Computed values

- RhSi on a ZnTe (110) substrate: r²SCAN with HSE06 band edges (remark: this method failed a lab check: a barrier's change between two contacts on one III–V crystal; this method failed a lab check: a barrier's change between two nitrides or other such compounds on Si or Ge) E<sub>c</sub> − E<sub>F</sub> at the interface 1.14 eV, E<sub>F</sub> − E<sub>v</sub> at the interface 0.81 eV
- amorphous Lu<sub>0.6</sub>Sc<sub>0.4</sub>O<sub>1.5</sub> gate dielectric on 4H-SiC: r²SCAN with hybrid band edges (remark: a learned potential made the glass; this method failed a lab check: barrier for electrons) conduction band offset (insulator relative to the semiconductor) 0.372 eV
- Hf<sub>3</sub>Si<sub>2</sub> on a Si (111) substrate, with interfacial Er: r²SCAN with HSE06 band edges (remark: this method failed its lab check; 4f levels left out) E<sub>c</sub> − E<sub>F</sub> at the interface 0.40 eV, E<sub>F</sub> − E<sub>v</sub> at the interface 0.72 eV
- Rh(111) on ThO2(111) (fluorite structure): r²SCAN+rVV10 with HSE06 band edges E<sub>c</sub> − E<sub>F</sub> at the interface 3.01 eV
- trigonal PtSe<sub>2</sub> (0001)/cubic BaF<sub>2</sub> (111) stack: r²SCAN+rVV10 with HSE06 band edges (remark: this method failed a lab check: a barrier's change between two metals on one substrate) E<sub>c</sub> − E<sub>F</sub> at the interface 4.59 eV, E<sub>F</sub> − E<sub>v</sub> at the interface 4.24 eV
- orthorhombic YGe (001)/tetragonal CaHBr (001) stack: r²SCAN+rVV10 with HSE06 band edges (remark: this method failed a lab check: a barrier's change between two metals on one substrate) E<sub>c</sub> − E<sub>F</sub> at the interface 0.62 eV, E<sub>F</sub> − E<sub>v</sub> at the interface 4.54 eV
- Ru<sub>2</sub>P on a β-Ga<sub>2</sub>O<sub>3</sub> (001) substrate: r²SCAN with HSE06 band edges (remark: this method failed its lab check) E<sub>c</sub> − E<sub>F</sub> at the interface 1.14 eV, E<sub>F</sub> − E<sub>v</sub> at the interface 3.04 eV
- Hf2Ga3 on AlGaN2(10-10): r²SCAN with HSE06 band edges (remark: this method failed its lab check) E<sub>c</sub> − E<sub>F</sub> at the interface 1.62 eV, E<sub>F</sub> − E<sub>v</sub> at the interface 2.56 eV